First-principles data

amorphous InGaZnO4 (cooled at 270 K/ps), O atom (bonded to 1 In and 3 Zn; 3.04 Å from the defect) at interstitial H (charge +1; as a hydroxyl; nearest metals Ga at 2.4 Å, Zn at 2.4 Å, Zn at 2.6 Å, Zn at 2.9 Å and Zn at 3.2 Å); DFT-r2SCAN (remark: such values missed their lab check; a learned potential made the glass); ¹⁷O NMR quadrupolar coupling parameter C_Q: 1.20 MHz; asymmetry parameter η of the electric field gradient tensor: 0.78